Computed values

When FePt4Ag in P4/mmm, #123 is calculated with r2SCAN meta-GGA, the free-carrier plasma frequency is 6.81 eV, the r.m.s. Fermi speed is 6.81 ×10⁵ m/s, the ρλ is 7.84 ×10⁻¹⁶ Ω m², the minimum plasma frequency is 4.12 eV, the ħω_p (max) is 7.82 eV and the ρ_0λ along the best axis is 5.90 ×10⁻¹⁶ Ω m².
When La3In5 in Cmcm, #63 is calculated with r2SCAN meta-GGA, the free-carrier plasma frequency is 2.23 eV, the r.m.s. Fermi speed is 2.99 ×10⁵ m/s, the ρλ is 32.1 ×10⁻¹⁶ Ω m², the minimum plasma frequency is 1.96 eV, the ħω_p (max) is 2.44 eV and the ρ_0λ along the best axis is 26.3 ×10⁻¹⁶ Ω m².
We ran r2SCAN meta-GGA on Ta3V2B6 in Cmmm and found that its free-carrier plasma frequency is 4.52 eV, its r.m.s. Fermi speed is 5.24 ×10⁵ m/s, its ρλ is 13.3 ×10⁻¹⁶ Ω m², its minimum plasma frequency is 4.23 eV, its ħω_p (max) is 4.68 eV and its ρ_0λ along the best axis is 12.4 ×10⁻¹⁶ Ω m².
When SrNiIrGe2 in I-4m2, #119 is calculated with r2SCAN meta-GGA, the free-carrier plasma frequency is 4.07 eV, the r.m.s. Fermi speed is 5.25 ×10⁵ m/s, the ρλ is 16.5 ×10⁻¹⁶ Ω m², the minimum plasma frequency is 4.05 eV, the ħω_p (max) is 4.10 eV and the ρ_0λ along the best axis is 15.9 ×10⁻¹⁶ Ω m².